Computed values

With r2SCAN, we obtain for CaMg5Au2 [Immm] an interband ε2 (0.5 eV) of 90, an interband ε2 (0.75 eV) of 56, an interband ε2 (1 eV) of 33, an interband ε2 (1.25 eV) of 20, an interband ε2 (1.5 eV) of 17 and an interband ε2 (2 eV) of 11. Calculations on Li2PbVCl6 [R3] with r²SCAN+U yield a distance to the next valence band of its spin of 0.00 eV.